Computed values

r2SCAN+rVV10 run on a shorted capacitor of polar (Pca21) ZrO2 (111) between Ru(0001) electrodes, 6 cation planes thick, hcp Ru strained to fit the film, abrupt single-domain model, polarization counted from cubic fluorite, polarized from bottom to top, with one O vacancy just above cation plane 1 from the bottom (by its place in the cubic fluorite), on a site that is fourfold in the bulk, one per 46 Å², neutral cell, planes counted from the interface that the polarization points away from (remark: not checked against measurements) finished: energy shift of the bands in cation layer 1 upon defect formation (EF set to zero) = 0.27 eV, energy shift of the bands in cation layer 2 upon defect formation (EF set to zero) = -0.17 eV, energy shift of the bands in cation layer 3 upon defect formation (EF set to zero) = -0.11 eV, energy shift of the bands in cation layer 4 upon defect formation (EF set to zero) = -0.06 eV, energy shift of the bands in cation layer 5 upon defect formation (EF set to zero) = -0.03 eV, energy shift of the bands in cation layer 6 upon defect formation (EF set to zero) = 0.00 eV